Computed values

When an I atom (bonded to Hf of the surface) of reacted HfI4 (split into HfI3 (on F) and I (on Hf)) on fluorinated m-HfO2(-111) slab with 18.3 F atoms per nm² of surface (adsorbed at an areal density of 0.76/nm²) is calculated with r²SCAN on r²SCAN+rVV10 geometries (remark: the surface is metastable, as it has a lower form; other products may be lower), the Bader charge of I (ground state) is -0.45 e, the Bader charge of I (with the core hole, counting its charge) is 0.16 e and the adsorbate's gain of Bader electrons with the core hole (which overstates the charge transfer) is 0.32.